1. hydroxylated anatase TiO2(001), with 4.7 terminal OH per nm², Cl atom (bonded to Mo, and to Ti of the surface) of intact adsorbed MoO2Cl2, coverage 0.78 per nm²: PBEsol ΔSCF on r²SCAN+rVV10 geometries (remark: its lab check passed, but had no case like this; the real surface's full reconstruction is left out) Cl 2p3/2 core-level binding energy (CLBE, from the surface's pre-adsorption vacuum level, aligned to one measured peak) 204.60 eV
2. pristine (10$\bar{1}$0) facet of β-phase Si$_{3}$N$_{4}$, Cl atom (bonded to Hf, and to Si of the surface; one of 2 alike) of intact adsorbed HfCl4, coverage 0.76 × 10¹⁴ cm⁻²: PBEsol ΔSCF on r²SCAN+rVV10 geometries (remark: its lab check passed, but had no case like this; partly dissociated, with a bond stretched by over 18%; at best metastable, as a reacted form is lower) Cl 2p3/2 core-level binding energy (CLBE, from the surface's pre-adsorption vacuum level, aligned to one measured peak) 206.18 eV
3. hydroxyl-terminated α-Al$_{2}$O$_{3}$(0001) at a bridging OH coverage of 15.3 nm⁻², Cl atom (in Cl4W; bonded to W; accepting 2 H bonds from O; one of 4 alike) of the adsorbed product of the step O-H* + WCl5 → O-WCl4* + HCl, coverage 0.73 × 10¹⁴ cm⁻²: HSE06 ΔSCF on r²SCAN+rVV10 geometries (remark: its lab check passed, but had no case like this; the product may have lower forms) Cl 2p3/2 core-level binding energy (CLBE, from the surface's pre-adsorption vacuum level, aligned to one measured peak) 203.34 eV
4. Al$_{2}$O$_{3}$ film on a cation-terminated (001) In$_{0.5}$Ga$_{0.5}$As substrate, added Cl atom (bonded to 1 Ga at 2.26 Å; 0.5 Å into the amorphous Al2O3 from the interface) at a Ga dangling bond (backed by two As and one O) with added Cl (charge 0; 0.1 Å into the In0.5Ga0.5As from the interface) in a stack: r²SCAN ΔSCF on HSE06 geometries (remark: atoms' shifts narrowly missed their lab check; one small model of the interface; the alloy is an ordered stand-in) Cl 2p3/2 BE referenced to the In$_{0.5}$Ga$_{0.5}$As VBM (calibrated to a single experimental peak) 198.12 eV
5. (111)-oriented TiN with one NH on every N site of the next growth layer, Cl atom (in BCl2; bonded to B; accepting 2 H bonds from N; one of 2 alike) of the adsorbed product of the step N-H* + BCl3 → N-BCl2* + HCl, coverage 1.08 × 10¹⁴ cm⁻²: r²SCAN ΔSCF on r²SCAN+rVV10 geometries (remark: its lab check passed, but had no case like this; an idealized termination; the product may have lower forms; the hole is probably overscreened in this small cell) BE(Cl 2p3/2) relative to the Fermi edge with single-line experimental calibration 200.28 eV
6. pristine monoclinic HfO$_{2}$(001), Cl atom (bonded to Cl, and to Hf of the surface) of intact adsorbed Cl2, coverage 0.95 × 10¹⁴ cm⁻²: HSE06 ΔSCF on r²SCAN+rVV10 geometries (remark: its lab check passed, but had no case like this; the surface is metastable, as it has a lower form; partly dissociated, with a bond stretched by over 18%; at best metastable, as a reacted form is lower; a bond of the surface opens) Cl 2p3/2 core-level binding energy (CLBE, from the surface's pre-adsorption vacuum level, aligned to one measured peak) 204.20 eV
7. chlorine-passivated Si$_{0.5}$Ge$_{0.5}$(100)-2×1 surface (one Cl on each dimer atom), Cl atom (bonded to Si of the surface) of reacted ClF3 (split into Cl (on Si) and 3 × F (on Si)), coverage 0.82 × 10¹⁴ cm⁻²: r²SCAN ΔSCF on r²SCAN+rVV10 geometries (remark: one random arrangement of the alloy; other products may be lower) Cl 2p3/2 core-level binding energy (CLBE, from the surface's pre-adsorption vacuum level, aligned to one measured peak) 205.39 eV
8. pristine rhodium (111) substrate, Cl atom (in Cl2MoO; bonded to Mo, and to Rh of the surface) of reacted MoOCl4 (split into Cl2MoO (on Rh) and 2 × Cl (on Rh)), coverage 1.01 × 10¹⁴ cm⁻²: RPBE ΔSCF on r²SCAN+rVV10 geometries (remark: its lab check passed, but had no case like this; other products may be lower) BE(Cl 2p3/2) relative to the Fermi edge with single-line experimental calibration 198.76 eV
9. bare (001) surface of C54-TiSi$_{2}$, Cl atom (bonded to Mo) of intact adsorbed MoCl5, coverage 0.64 × 10¹⁴ cm⁻²: PBEsol ΔSCF on r²SCAN+rVV10 geometries (remark: its lab check passed, but had no case like this; the thin slab distorts; the surface is metastable, as it has a lower form; at best metastable, as a reacted form is lower; a charge-transfer final state, so the main line may lie higher) BE(Cl 2p3/2) relative to the Fermi edge with single-line experimental calibration 197.23 eV
10. pristine tantalum (110) substrate, Cl atom (bonded to 3 Ta of the surface) of reacted ClF3 (split into Cl (on Ta) and 3 × F (on Ta)), coverage 0.81 × 10¹⁴ cm⁻²: PBEsol ΔSCF on r²SCAN+rVV10 geometries (remark: its lab check passed, but had no case like this; other products may be lower) BE(Cl 2p3/2) relative to the Fermi edge with single-line experimental calibration 199.72 eV
11. pristine platinum (111) substrate, Cl atom (bonded to Mo, and to Pt of the surface; Cl-Mo 2.37 Å, Cl-surface Pt 2.53 Å) of intact adsorbed MoO2Cl2, coverage 0.94 × 10¹⁴ cm⁻²: r²SCAN ΔSCF on r²SCAN+rVV10 geometries (remark: its lab check passed, but had no case like this; partly dissociated, with a bond stretched by over 18%) BE(Cl 2p3/2) relative to the Fermi edge with single-line experimental calibration 198.15 eV
12. pristine copper (100) substrate, Cl atom (bonded to Hf, and to Cu of the surface; one of 4 alike) of intact adsorbed HfCl4, coverage 0.99 × 10¹⁴ cm⁻²: RPBE ΔSCF on r²SCAN+rVV10 geometries (remark: its lab check passed, but had no case like this) BE(Cl 2p3/2) relative to the Fermi edge with single-line experimental calibration 198.75 eV
13. bare (111) slab of bixbyite-phase In$_{2}$O$_{3}$, Cl atom (bonded to Mo, and to In of the surface) of intact adsorbed MoO2Cl2, coverage 0.56 × 10¹⁴ cm⁻²: PBEsol ΔSCF on r²SCAN+rVV10 geometries (remark: its lab check passed, but had no case like this; at best metastable, as a reacted form is lower) Cl 2p3/2 core-level binding energy (CLBE, from the surface's pre-adsorption vacuum level, aligned to one measured peak) 204.50 eV
14. (10$\bar{1}$0) surface of AlN with one NH$_{2}$ group bound to each outermost aluminum atom and one hydrogen atom to each outermost nitrogen atom, Cl atom (in Cl3Ti; bonded to Ti; accepting 2 H bonds from N; one of 2 alike) of the adsorbed product of the step N-H* + TiCl4 → N-TiCl3* + HCl, coverage 1.08 × 10¹⁴ cm⁻²: r²SCAN ΔSCF on r²SCAN+rVV10 geometries (remark: its lab check passed, but had no case like this; the product may have lower forms) Cl 2p3/2 core-level binding energy (CLBE, from the surface's pre-adsorption vacuum level, aligned to one measured peak) 202.09 eV
15. F–Si(111) (one Si–F bond per top-layer atom), Cl atom (in C2H6AlCl; bonded to Al, and to Si of the surface) of reacted AlMe2Cl (turned into C2H6AlClF (with F from the slab, on Si)), coverage 0.87 × 10¹⁴ cm⁻²: PBEsol ΔSCF on r²SCAN+rVV10 geometries (remark: its lab check passed, but had no case like this; an idealized termination; other products may be lower) Cl 2p3/2 core-level binding energy (CLBE, from the surface's pre-adsorption vacuum level, aligned to one measured peak) 205.91 eV
16. wurtzite ZnO(10$\bar{1}$0) bearing 11.9 F per nm² after fluorination, Cl atom (in Cl2HSi; bonded to Si; Cl-Si 2.03 Å) of reacted SiHCl3 (split into Cl2HSi (on O) and Cl (on Zn)), coverage 0.75 × 10¹⁴ cm⁻²: PBEsol ΔSCF on r²SCAN+rVV10 geometries (remark: its lab check passed, but had no case like this; the surface is metastable, as it has a lower form; other products may be lower) Cl 2p3/2 core-level binding energy (CLBE, from the surface's pre-adsorption vacuum level, aligned to one measured peak) 206.52 eV
17. α-cristobalite SiO$_{2}$(101) with 4.9 Q³ silanols/nm², Cl atom (in ClHSSb; bonded to Sb) of the adsorbed product of the step O-SbCl2* + H2S → O-SbCl(SH)* + HCl (earlier: SbCl3 binds at O-H and loses Cl as HCl), coverage 0.61 × 10¹⁴ cm⁻²: r²SCAN ΔSCF on r²SCAN+rVV10 geometries (remark: its lab check passed, but had no case like this; the product may have lower forms; less sure, as electrons probably drifted into a level that the hole pulls down) Cl 2p3/2 core-level binding energy (CLBE, from the surface's pre-adsorption vacuum level, aligned to one measured peak) 204.76 eV
18. bare Ir(111), Cl atom (bonded to In, and to Ir of the surface; one of 2 alike) of intact adsorbed InCl3, coverage 0.98 per nm²: RPBE ΔSCF on r²SCAN+rVV10 geometries (remark: its lab check passed, but had no case like this; at best metastable, as a reacted form is lower) BE(Cl 2p3/2) relative to the Fermi edge with single-line experimental calibration 197.87 eV
19. hydroxylated monoclinic ZrO$_{2}$($\bar{1}$11) surface (4.5 bridging OH/nm²), Cl atom (bonded to Si, and to Zr of the surface; one of 2 alike) of intact adsorbed SiHCl3, coverage 0.75 × 10¹⁴ cm⁻²: HSE06 ΔSCF on r²SCAN+rVV10 geometries (remark: its lab check passed, but had no case like this; at best metastable, as a reacted form is lower; a bond of the surface opens) Cl 2p3/2 core-level binding energy (CLBE, from the surface's pre-adsorption vacuum level, aligned to one measured peak) 203.26 eV
20. hydroxyl-covered hexagonal La$_{2}$O$_{3}$(0001) bearing 10.0 OH groups per square nanometer, Cl atom (in AlClHO; bonded to Al; accepting an H bond from O) of the adsorbed product of the step O-AlCl2* + H2O → O-AlCl(OH)* + HCl (earlier: AlCl3 monomer binds at O-H and loses Cl as HCl), coverage 0.83 × 10¹⁴ cm⁻²: PBEsol ΔSCF on r²SCAN+rVV10 geometries (remark: its lab check passed, but had no case like this; one of several forms of this termination; the surface is metastable, as it has a lower form; the product may have lower forms; a little less sure, as it converged slowly) Cl 2p3/2 core-level binding energy (CLBE, from the surface's pre-adsorption vacuum level, aligned to one measured peak) 202.99 eV
21. clean cubic TaN(100) in a distorted geometry, Cl atom (in Cl4MoO; bonded to Mo) of reacted MoOCl4 (split into Cl4Mo (on N and Ta) and O (on Ta)), coverage 0.65 × 10¹⁴ cm⁻²: PBEsol ΔSCF on r²SCAN+rVV10 geometries (remark: its lab check passed, but had no case like this; the thin slab distorts; the surface is metastable, as it has a lower form; the slab is probably too thin, so it may be 0.4 eV off; other products may be lower) BE(Cl 2p3/2) relative to the Fermi edge with single-line experimental calibration 197.40 eV
22. SiO$_{2}$-on-Si$_{3}$N$_{4}$ structure, added Cl atom (bonded to 2 Si at 2.13 to 2.19 Å with an angle of 102°; 1.9 Å into the amorphous SiO2 from the interface) at an N vacancy with added Cl (charge 0; 1.9 Å into the amorphous SiO2 from the interface) in a stack: PBEsol ΔSCF on HSE06 geometries (remark: atoms' shifts narrowly missed their lab check; one small model of the interface; atoms move off their sites) Cl 2p3/2 peak position (binding energy, amorphous Si$_{3}$N$_{4}$ VBM at zero, calibrated to one experimental peak) 200.73 eV
23. pristine In$_{0.5}$Ga$_{0.5}$As(110), Cl atom (bonded to Hf, and to Ga of the surface) of intact adsorbed HfCl4, coverage 0.69 × 10¹⁴ cm⁻²: PBEsol ΔSCF on r²SCAN+rVV10 geometries (remark: its lab check passed, but had no case like this; the alloy is an ordered stand-in) Cl 2p3/2 core-level binding energy (CLBE, from the surface's pre-adsorption vacuum level, aligned to one measured peak) 203.76 eV
24. pristine tungsten (110) substrate, Cl atom (bonded to 3 W of the surface; one of 2 alike) of the adsorbed product of the step WCl4* → WCl3* + Cl* (earlier: WCl5 dissociates at its bond to Cl), coverage 0.88 × 10¹⁴ cm⁻²: r²SCAN ΔSCF on r²SCAN+rVV10 geometries (remark: its lab check passed, but had no case like this; the product may have lower forms) BE(Cl 2p3/2) relative to the Fermi edge with single-line experimental calibration 199.59 eV
25. Ru(0001) with a quarter monolayer of atomic oxygen adsorbed at hcp hollows in a (2×2) arrangement, Cl atom (bonded to W; one of 2 alike) of intact adsorbed WCl5, coverage 0.99 × 10¹⁴ cm⁻²: r²SCAN ΔSCF on r²SCAN+rVV10 geometries (remark: its lab check passed, but had no case like this) BE(Cl 2p3/2) relative to the Fermi edge with single-line experimental calibration 197.35 eV
26. pristine (010) facet of β-phase Ga$_{2}$O$_{3}$, Cl atom (in AlCl2; bonded to Al, and to Ga of the surface) of reacted AlCl3 (split into AlCl2 (on Ga and O) and Cl (on Ga)), coverage 0.73 × 10¹⁴ cm⁻²: HSE06 ΔSCF on r²SCAN+rVV10 geometries (remark: its lab check passed, but had no case like this; the surface is metastable, as it has a lower form; other products may be lower) Cl 2p3/2 core-level binding energy (CLBE, from the surface's pre-adsorption vacuum level, aligned to one measured peak) 205.98 eV
27. pristine aluminum (111) substrate, Cl atom (bonded to Al of the surface; one of 2 alike) of intact adsorbed Si2Cl6, coverage 0.91 × 10¹⁴ cm⁻²: r²SCAN ΔSCF on r²SCAN+rVV10 geometries (remark: its lab check passed, but had no case like this; partly dissociated, with a bond stretched by over 18%; at best metastable, as a reacted form is lower) BE(Cl 2p3/2) relative to the Fermi edge with single-line experimental calibration 198.73 eV
28. bare Co(0001), Cl atom (bonded to Ti, and to 2 Co of the surface; one of 2 alike) of intact adsorbed TiCl4, coverage 1.19 per nm²: RPBE ΔSCF on r²SCAN+rVV10 geometries (remark: its lab check passed, but had no case like this) BE(Cl 2p3/2) relative to the Fermi edge with single-line experimental calibration 198.94 eV
29. amorphous Al$_{2}$O$_{3}$ film on amorphous InGaZnO$_{4}$, added Cl atom (bonded to 1 Ga at 2.48 Å, 1 In at 2.60 Å and 1 Zn at 2.62 Å; 1.8 Å into the amorphous InGaZnO4 from the interface) at an O vacancy with added 2 Cl (charge 0; 0.9 Å into the amorphous InGaZnO4 from the interface) in a stack: HSE06 ΔSCF (remark: atoms' shifts narrowly missed their lab check; one small model of the interface; includes a wider rearrangement of the stack) Cl 2p3/2 peak position (binding energy, amorphous InGaZnO$_{4}$ VBM at zero, calibrated to one experimental peak) 196.03 eV
30. clean CoSi$_{2}$(111) surface with Si–Co–Si trilayer termination, Cl atom (bonded to Si of the surface; one of 2 alike) of reacted NbCl5 (split into Cl3Nb (on Co and Si) and 2 × Cl (on Si)), coverage 0.91 × 10¹⁴ cm⁻²: PBEsol ΔSCF on r²SCAN+rVV10 geometries (remark: its lab check passed, but had no case like this; other products may be lower) BE(Cl 2p3/2) relative to the Fermi edge with single-line experimental calibration 198.30 eV
31. amorphous InGaZnO4 with 6.9 OH per nm², Cl atom (in Cl2HHfO; bonded to Hf; accepting an H bond from O; one of 2 alike) of the adsorbed product of the step O-HfCl3* + H2O → O-HfCl2(OH)* + HCl (earlier: HfCl4 binds at O-H and loses Cl as HCl), coverage 0.86 per nm²: PBEsol ΔSCF on r²SCAN+rVV10 geometries (remark: its lab check passed, but had no case like this; one small patch, and a learned potential made the glass; the surface is metastable, as it has a lower form; the product may have lower forms) Cl 2p3/2 core-level binding energy (CLBE, from the surface's pre-adsorption vacuum level, aligned to one measured peak) 202.57 eV
32. HfO$_{2}$/Ge(001) stack, added Cl atom (bonded to 1 Ge at 2.22 Å and 1 Hf at 3.03 Å with an angle of 125°; 1.2 Å into the amorphous HfO2 from the interface) at a Ge dangling bond (backed by three Ge) with added Cl (charge 0; 0.2 Å into the amorphous HfO2 from the interface) in a stack: HSE06 ΔSCF (remark: atoms' shifts narrowly missed their lab check; one small model of the interface; includes a wider rearrangement of the stack) Cl 2p3/2 BE (vs. Ge VBM, calibrated to one measured peak) 198.69 eV